DFT results

(110) PuRu surface in Pm3̄m, 7.0 Å slab | PBEsol+SOC (remark: doubtful) | γ_surf: 1.41 J/m²
V₃WAl₂C₂ in P3m1 | PET-OMAD-S (machine-learned potential) | second-order elastic constant C44: 136.3 GPa | Poisson's ratio from the Hill-averaged bulk and shear moduli: 0.227 | polycrystalline longitudinal elastic wave velocity v_l: 6.856 km/s | polycrystalline transverse sound velocity: 4.073 km/s | θ_D from elastic constants: 585.2 K
Zr₅Cu₃ in P4/mmm, neutral interstitial hydrogen, Cu-rich case, periodic cell with 32 atoms | DFT (PBEsol) (remark: doubtful: the cells may differ in a second way, such as a distortion that only some of them made, so their differences needn't come from the stated change) | defect formation enthalpy ΔH_f: -0.79 eV
TaTiPtAl₃ in P6₃mc | r2SCAN meta-GGA | mass density: 9.061 g/cc | mean nearest-neighbour distance: 2.634 angstrom | a: 5.154 angstrom | cell length c: 8.042 angstrom | mean separation ⟨d⟩ between tantalum and its 16 closest neighbors: 3.008 angstrom | mean separation ⟨d⟩ between titanium and its 16 closest neighbors: 3.008 angstrom
CuFeCo₄Se₈ in I4̄m2, neutral vacant selenium site (next to 3 Co and 1 Cu), supercell of 28 atoms | r2SCAN meta-GGA (remark: not the ground state; doubtful) | spin polarization ratio near the Fermi energy: 0.91 % | cell spin magnetic moment: 9.038 μB
V2Fe3Ge in P63/mmc, neutral Fe vacancy, 36-atom cell | BEEF-vdW (remark: doubtful) | near-Fermi-level density of states (DOS, window half-width ≈ 0.4 eV): 1.115 states/eV per atom | spin polarization ratio near the Fermi energy: 10.90 % | cell spin magnetic moment: 26.45 μB | largest local spin magnetic moment μ_spin: 1.999 μB
BiIn₂Sb₃Te₉ in P1, neutral antimony on the indium site (site 1 of 2), 30-atom host supercell, chemical potentials taken from the elemental phases | rVV10 | defect formation enthalpy ΔH_f: 0.26 eV
IrB in P6₃/mmc | DFT-LDA | near-Fermi-level density of states (DOS, window half-width ≈ 0.4 eV): 0.151 states/eV per atom
Mo₂VSnS₈ in P3m1 | r²SCAN+rVV10 | a: 3.285 angstrom | cell length c: 24.52 angstrom
Ru in R3̄m, neutral interstitial hydrogen, 36-atom host supercell, chemical potentials taken from the elemental phases | rev-vdW-DF2 (remark: doubtful: it includes the strain energy of another functional's geometry) | defect formation enthalpy ΔH_f: 0.47 eV
auricupride (AuCu₃), calcium incorporated on the copper sublattice, 1 out of 24 | DFT (PBEsol) | substitutional energy: 0.11 eV
ordered PtS₀.₄Se₁.₂Te₀.₄ in Cm, neutral vacant platinum site (next to 4 Se and 2 Te), supercell of 30 atoms | r²SCAN+D3(BJ) | average displacement of first-nearest-neighbor atoms away from the defect site: 0.025 angstrom | maximum atomic displacement in the host lattice: 0.162 angstrom
ordered Ga₀.₆₂₅Al₀.₃₇₅As₀.₂₅Sb₀.₇₅ in Pm, selenium incorporated on the arsenic sublattice (next to 2 Al and 2 Ga), 1 out of 4 | r2SCAN meta-GGA (remark: doubtful) | substitutional energy: 0.12 eV
Fe₄Pt₃Pd in P4/mmm, neutral vacant iron site, 32-atom host supercell, chemical potentials taken from the elemental phases | r2SCAN meta-GGA (remark: doubtful: it includes the strain energy of another functional's geometry) | defect formation enthalpy ΔH_f: 1.47 eV
TaFeTe2 in P3m1, sheet, 3 layers | rVV10 | near-Fermi-level density of states (DOS, window half-width ≈ 0.2 eV): 0.497 states/eV per atom | spin polarization ratio near the Fermi energy: -65.11 % | largest local spin magnetic moment μ_spin: 1.012 μB
Sb₆S₃Se₂Te₄ in Cm, 2D slab, 1L | HSE06+D3 (remark: doubtful) | valence band maximum below the vacuum level: 5.34 eV
T′-phase La₂CuO₄, germanium incorporated on the oxygen sublattice (6-fold site), 1 out of 20 | DFT (PBEsol) | substitutional energy: 3.64 eV
Ta5W4Zn, (101) film, about 13 Å thick ({510} on the underlying cubic axes), with Nb for the outermost Ta | DFT (PBEsol) | mean nearest-neighbour distance: 2.700 angstrom | distance between the outermost atomic planes: 11.67 angstrom | nearest-neighbour distance from a substitution site to the rest of the slab: 2.592 angstrom
Ti₃AlB₄ in Pmmm, cadmium incorporated on the aluminum sublattice, 1 out of 4 | DFT (PBEsol) | substitutional energy: 0.80 eV
Na₃MoCl₆ in P3̄1c, vanadium incorporated on the molybdenum sublattice, 1 out of 4 | BEEF-vdW | cell spin magnetic moment: 11 μB | largest local spin magnetic moment μ_spin: 2.513 μB
Mn₂CoAl in F4̄3m, silicon incorporated on the cobalt sublattice, 1 out of 8 | r²SCAN+rVV10 (remark: doubtful) | substitutional energy: 1.03 eV
(100) FeIr₂Ni₈ surface in C2/m, 12.3 Å slab | HISS | theoretical band gap: 0.00 eV
HfGe₃Si₂N₈ in R3m, neutral hafnium on the germanium site, 28-atom host supercell, chemical potentials taken from the elemental phases | DFT (PBEsol) | defect formation enthalpy ΔH_f: -2.55 eV
Ba5Sn2Bi in Fmmm, P substituting for Bi, 1 in 4 | HSE06 hybrid DFT | near-Fermi-level density of states (DOS, window half-width ≈ 0.4 eV): 0.384 states/eV per atom